| Crystal | Symmetry | System | Method | Remark | Result |
|---|---|---|---|---|---|
| Sr-doped monoclinic HfO₂ (P21/c) with Sr on 3.12% of cation sites and charge-compensating vacancies on 1.56% of O sites | - | 0% biaxial strain relative to the polar phase's (001) plane, lowest-energy orientation for this phase, one Hf₃₁SrO₆₃ SQS cell | LDA | not checked against measurements | mean static permittivity (at fixed strain) 17.5; static permittivity normal to the film (at fixed strain, with its long axis along the film's normal and its twofold axis in the film's plane) 14.7; mean optical permittivity 4.95; lowest principal static permittivity (at fixed strain) 14.4; middle principal static permittivity (at fixed strain) 18.7; highest principal static permittivity (at fixed strain) 19.3 |
| α-quartz SiO₂ | - | (S_{O}–v_{Si}) defect complex, charge +2, atom: O with 1 S at 1.57 Å and 1 Si at 1.71 Å, 1.5 Å from the defect | PBEsol ΔSCF on r2SCAN geometries | such values missed their lab check; an unsure alignment | core-level O 1s binding-energy shift (relative to the perfect crystal) 2.80 eV |
| SiHMe3 adsorbed on Si(100)-(2×1), with one H on each dimer atom | - | coverage 0.85 per nm², intact | ωB97M-V//r2SCAN+rVV10 | not checked against measurements | adsorption energy (negative if bound) -0.40 eV |
| amorphous oxide with a metal composition of In:Ga:Zn = 5:1:3 | - | O atom (of a hydroxyl; neighbours In at 2.18 Å (which has 6 O), Zn at 2.20 Å (6 O), In at 2.25 Å (6 O); H at 0.978 Å; 0.98 Å from the defect) at interstitial H (charge +1; as a hydroxyl; nearest metals In at 2.6 Å, Zn at 2.6 Å, In at 2.6 Å, In at 2.6 Å and In at 2.7 Å) | r2SCAN with a full core hole | such values missed their lab check; a learned potential made the glass | shift of the onset of the O K-edge absorption (relative to the same atom without the defect) 2.26 eV; shift of the centroid of the O K-edge absorption (relative to the same atom without the defect) 0.99 eV |
| amorphous oxide with a metal composition of In:Ga:Zn = 4:2:3 | - | Zn atom (bonded to 4 O; 3.16 Å from the defect) at interstitial H (charge +1; as a hydroxyl; nearest metals Zn at 2.3 Å, Zn at 2.6 Å, Zn at 2.7 Å, In at 2.8 Å and In at 2.8 Å) | r2SCAN | such values missed their lab check; a learned potential made the glass | quadrupole coupling C_Q of ⁶⁷Zn 21.3 MHz; field-gradient asymmetry η 0.61 |
| an isolated pair of neutral Cl and Ar atoms | - | lowest electronic state found, relative to the separate atoms | scalar-relativistic LDA | not checked against measurements | interaction energy (1.6 Å apart) 7.912 eV; interaction energy (1.8 Å apart) 3.524 eV; interaction energy (2 Å apart) 1.332 eV; interaction energy (2.2 Å apart) 0.319 eV; interaction energy (2.4 Å apart) -0.088 eV; interaction energy (2.6 Å apart) -0.209 eV |
| reaction Nb(N(CH3)2)2* → Nb(N(CH3)2)* + N(CH3)2* on Si-terminated NbSi2(10-12) | - | - | r2SCAN+rVV10//rev-vdW-DF2 | the same calculation in rev-vdW-DF2 missed its lab check | activation barrier from the adsorbed reactant 0.65 eV |
| water-solvated [AsCl(OH)₂] complex | - | singlet trigonal-pyramidal species | B3LYP-D4/C-PCM with 12 explicit outer waters | - | mean bond length from As to Cl 2.322 Å; mean bond length from As to hydroxide 1.783 Å; number of hydrogen bonds donated to the outer waters 2; number of hydrogen bonds accepted from the outer waters 4 |
| sublimation Ti2(C6H15NSi)2(NMe2)4(s) → Ti2(C6H15NSi)2(NMe2)4(g) (C6H15NSi has SMILES CC(C)(C)[Si](C)(C)[N-2]) | - | crystalline molecular solid, P21/c symmetry, primitive-cell Z = 2 | r2SCAN-D4//rev-vdW-DF2 | the same calculation in rev-vdW-DF2 missed its lab check on differences between like compounds | static sublimation energy (no vibrations) 132.9 kJ/mol; sublimation enthalpy at 298 K 129.9 kJ/mol; D4 dispersion part of the static sublimation energy 95.9 kJ/mol |
| tetragonal (P42/nmc) Hf0.5Zr0.5O2 with Si on 6.25% of the cation sites | - | clamped to the polar phase's (001) plane at -3% biaxial strain, in its own lowest orientation, one quasi-random Hf15Zr15Si2O64 cell | r2SCAN+rVV10 | this method missed its lab check; the tetragonal cell is distorted, and is tetragonal only on average | mean static permittivity (at fixed strain) 26.8; static permittivity normal to the film (at fixed strain, with its fourfold axis along the film's normal) 19.2; lowest principal static permittivity (at fixed strain) 19.1; middle principal static permittivity (at fixed strain) 27.6; highest principal static permittivity (at fixed strain) 33.7 |
| W(110) with 0.9 F per nm² on its terrace | - | etch step *WOF3 + *F → WOF4(g) (the W is an adatom, and takes F from the terrace), 1.13 nm² cell | rev-vdW-DF2//r2SCAN+rVV10 | not checked against measurements | reaction energy (to the separated products) 3.47 eV; reaction energy (to the adsorbed products, before desorption) 0.66 eV; desorption energy of the gaseous product 2.81 eV |
| amorphous InGaZnO4 of low density (5.24 g/cm³) | - | O atom (of a hydroxyl; neighbours In at 2.12 Å (which has 6 O), In at 2.22 Å (5 O); H at 0.974 Å; 0.97 Å from the defect) at interstitial H (charge -1; as a hydroxyl; nearest metals In at 2.4 Å, In at 2.5 Å, Zn at 2.6 Å, Zn at 2.8 Å and Ga at 3.1 Å) | r2SCAN ΔSCF | a learned potential made the glass; metals trap two of the electrons, and in HSE06 such forms are almost never as stable as charge +1; includes a lasting rearrangement of the glass; without the cell's charged background, about 0.2 eV higher per unit of positive charge | core-level O 1s binding-energy shift (relative to its element's mean in the defect-free film) 0.61 eV |
| Zr-N scission by H₃PO₄ at an oxidized Zr nitride surface (aqueous, cluster model Zr(OH)₃-NH₂) | - | explicit solvation by 3 extra H2O, etchant conc. 1 M, alternate mechanism to the lowest found, via initial addition of the new ligand to the metal | LC-ωPBE-D3(BJ)/SMD//B3LYP-D4 | this method missed its lab check; rough, as a constrained structure stands in for a saddle; the metal has fewer neighbors than in many solids, so may react far more easily than its film; the metal may hold too few waters; ωB97M-V's barriers on metals are below measured ones | Gibbs energy barrier at 25 °C (largest rise from the reactants or any minimum reached first) 47.9 kJ/mol |
| Ti-site co-substituted SrTiO₃ perovskite (1 Y + 1 Ta, 4-f.u. cell) | - | stress-free P1 cell, most stable ordering found, pseudocubic frame with a ≤ b ≤ c | PBEsol | not checked against measurements; omits the quantum motion that keeps real SrTiO3 non-polar; includes local shifts around the defects | mean polar displacement of Ti along a 0.046 Å; mean polar displacement of Ti along b 0.136 Å; mean polar displacement of Ti along c 0.149 Å |
| Ta | Im3̄m, No. 229 | unsupported (110) film with a thickness of 1.17 nm, made, 5 atomic layers thick, top surface covered by an ordered oxygen overlayer at 6.5 atoms nm⁻² | r2SCAN | - | relaxed interlayer spacing (layers 1 and 2 from the top) 2.311 Å; relaxed interlayer spacing (layers 2 and 3 from the top) 2.331 Å; relaxed interlayer spacing (layers 3 and 4 from the top) 2.340 Å |
| magnesium at the Σ5 [001](210) symmetrical tilt grain boundary in fcc copper | - | solute coverage 1.17 atoms/nm² | r2SCAN | this method missed its lab check | segregation energy from its most stable site in bulk Cu (negative if bound) (most stable site) -0.58 eV |
| indium zinc oxide (amorphous, 1 In per 3 Zn) | - | O atom (bonded to 2 In and 2 Zn; 3.41 Å from the defect) at an O vacancy (charge 0; the missing O was bonded to 1 In and 3 Zn; nearest metals Zn at 1.7 Å, Zn at 1.9 Å, In at 2.2 Å, Zn at 2.4 Å and Zn at 3.1 Å) | LAK on r2SCAN geometries | such values missed their lab check; a learned potential made the glass; it may ionize in a larger cell | quadrupole coupling C_Q of ¹⁷O 0.76 MHz |
| a free-standing (111) film of 10 cation layers cut from polar orthorhombic (Pca21) ZrO2 | - | polar axis c, with 1 × (OH⁻ added on the positive face and H⁺ added on the negative face) per 46 Å² cell | r2SCAN+rVV10 | not checked against measurements | mean bond length of OH bound to 2 cations (at the polarization's positive face) 2.27 Å; mean Bader charge of OH bound to 2 cations (at the polarization's positive face) -0.70 e |
| amorphous In-Ga-Zn oxide (In:Ga:Zn = 2:3:1) | - | O atom (bonded to 2 In, 1 Ga and 1 Zn at 1.86 to 2.30 Å), defect-free, quenched sample 1 | LAK on r2SCAN geometries | such values missed their lab check; a learned potential made the glass | quadrupole coupling C_Q of ¹⁷O -1.20 MHz |
| gaseous TaO(NH2) | - | name: amidooxotantalum | binary-encounter-Bethe (BEB) theory on Hartree-Fock orbitals with an ωB97M-V threshold | not checked against measurements; Hartree-Fock's electronic state may differ from DFT's; spin-contaminated | total electron-impact ionization cross section at 8 eV 0.211 Å²; total electron-impact ionization cross section at 10 eV 0.896 Å²; total electron-impact ionization cross section at 12 eV 1.48 Å²; total electron-impact ionization cross section at 15 eV 2.57 Å²; total electron-impact ionization cross section at 20 eV 4.44 Å²; total electron-impact ionization cross section at 30 eV 6.84 Å² |
| amorphous In-Ga-Zn oxide (In:Ga:Zn = 1:1:4) | - | O atom (bonded to 2 In, 1 Ga and 1 Zn; 2.72 Å from the defect) at an O vacancy (charge 0; the missing O was bonded to 1 In, 1 Ga and 1 Zn; nearest metals Ga at 1.4 Å, In at 1.8 Å, Zn at 2.5 Å, In at 3.5 Å and In at 3.5 Å) | r2SCAN | not checked against measurements; a learned potential made the glass; with the core hole its sign may differ | initial-state O 1s binding-energy shift (relative to its element's mean in the defect-free film) 0.34 eV; initial-state O 1s binding-energy shift (relative to the same atom without the defect) -0.14 eV |
| second intermediate in the aqueous cleavage of the Si-Si bond of SiF-Si under the dimer of a nine-atom cage cut from Si(100) and capped with H (a cluster model of silicon) by F⁻ | - | 3 further explicit waters, etchant at 1 mol/L, associative path; at this point: with the bond broken and a new group on the center | ωB97M-V/SMD//B3LYP-D4 | - | Si-Si Wiberg bond order (bond to the leaving group) 0.04; intrinsic atomic orbital charge on the central Si 1.15 e; intrinsic atomic orbital charge on the leaving Si -0.27 e |
| wurtzite GaN | P63mc | interstitial Mo, net spin 2 μB at charge +4 and 3 μB at charge +3, in a metastable form at charge +4 | r2SCAN | one charge would lose its carrier to a band; such values missed their lab check | relaxation energy (charge +4, from the geometry of charge +3) 0.65 eV; Huang Rhys factor (charge +4, from the geometry of charge +3) 19; effective phonon energy (charge +4, along the +4/+3 configuration coordinate) 28 meV; relaxation energy (charge +3, from the geometry of charge +4) 0.79 eV; Huang Rhys factor (charge +3, from the geometry of charge +4) 23; effective phonon energy (charge +3, along the +4/+3 configuration coordinate) 30 meV |
| electron-induced loss of a singly charged chlorine cation from gas-phase AlOCl₂ leaving neutral AlOCl and 2 free electrons | - | - | r2SCAN-D4//ωB97X-D3(BJ) | not checked against measurements | thermochemical threshold energy at 0 K 16.40 eV |